Simulation summary

Calculations on HfFeSb (F-43m) with r2SCAN yield a σ_abs/V for a small spherical nanoparticle in water at λ = 400–700 nm of 7.1 μm²/μm³ and a σ_abs/V for a small spherical nanoparticle in water at λ = 700–1350 nm of 4.0 μm²/μm³.